First-principles data

ordered In₀.₆Ga₀.₄As (R3m) by HISS -> calculated band gap 0.68 eV
Cu1 Ni2 Zn5 (I4/mmm) by DFT-HSE06 -> calculated band gap 0.00 eV
Ge2 La1 Ni1 Zn1 (I-4m2), using the LaPdZnGe₂ cell parameters by rSCAN -> calculated band gap 0.00 eV
InGa3P2Sb2 (Pm) by DFT-HSE06 -> calculated band gap 0.00 eV
Al2 B2 P3 Sb1 (R3m) by DFT (LDA) -> calculated band gap 0.00 eV
Al1 K1 S2 (C2) by WC -> calculated band gap 3.48 eV
Sc2AlN3 (I4/mmm), at 4.5 GPa by mBJ -> calculated band gap 1.22 eV
Cu3Ni (Pmm2), on the lattice of Cu3Al by HSEsol -> calculated band gap 0.00 eV [measured: unstrained Cu0.75Ni0.25 (alloy, Fm-3m): band gap 0 eV (metallic, no gap)]
scandium dioxide (ScO₂) (C2/m), uniaxial strain ε = +3% along [100] by DFT-r2SCAN -> calculated band gap 3.90 eV
C3 Ta4 Zr2 (P3m1) by DFT-HSE06 -> calculated band gap 0.00 eV
As2 Cd2 P1 Sb1 Si2 (C2), +2% [010] uniaxial strain, lateral dimensions fixed by mBEEF -> calculated band gap 1.00 eV
Al1 Ga1 Y1 (P-6m2) by DFT-HSE06 -> calculated band gap 0.00 eV
CaTlInBr4 (Cm) by evGW0@r2SCAN -> calculated band gap 4.61 eV
Ga2 Mg1 Se2 Te2 (C2) by DFT-HSE06 -> calculated band gap 2.34 eV
In7SnPb (P312) by HSE12s+SOC -> calculated band gap 0.00 eV
N1 Sc2 Ti1 (Immm), using the Sc₂ZrN cell parameters by SG4 -> calculated band gap 0.00 eV
MgYLu2O (P4/mmm), on the lattice of MgYSc2O by DFT-HSE06 -> calculated band gap 0.00 eV
Be4 Cd1 Mg1 Te6 (P3) by GW (G₀W₀@PBEsol) -> calculated band gap 2.94 eV
HgZnTe2 (P-4m2), +1.5% biaxial strain in the (001) plane by GW (G₀W₀@r2SCAN) -> calculated band gap 0.80 eV
IrRe3 (Pm-3m) by MS2 -> calculated band gap 0.00 eV
Cd2 Hg1 Mg2 Se1 Te4 (Cm) by mBJ -> calculated band gap 1.65 eV
As1 Ga3 In1 P1 Sb2 (Pmm2) by M06-SX -> calculated band gap 0.56 eV
copper chromium diselenide (CuCrSe₂) (R3m), under an applied pressure of 15 GPa by DFT-HSE06 (remark: doubtful) -> calculated band gap 0.53 eV
ScTiIrGa (P4mm) by HSE12 -> calculated band gap 0.00 eV
Br2 Cl1 F4 I1 Li4 (Amm2) by PBEsol+D3 -> calculated band gap 0.90 eV
C2 Ge2 Si3 Sn1 (Pmm2) by DFT-HSE06 -> calculated band gap 0.00 eV
As4 Hf1 Ir4 Zr3 (P-43m) by r2SCAN0 -> calculated band gap 1.82 eV
Ca2 Cd1 Te3 (P-3m1), using the Ca₂MgTe₃ cell parameters by DFT-HSE06 -> calculated band gap 1.82 eV
H2 I1 La1 (R-3m) by DD-RSH-CAM -> calculated band gap 3.61 eV
Ge1 Se1 Y2 (R-3m) by DFT-r2SCAN -> calculated band gap 0.00 eV
Br6 Ca1 Li2 Pb1 (R3) by DFT-HSE06 -> calculated band gap 4.58 eV
TiMo2Se6 (P3m1), -1.5% biaxial strain in the (0001) plane by r2SCAN+D3(BJ) -> calculated band gap 0.00 eV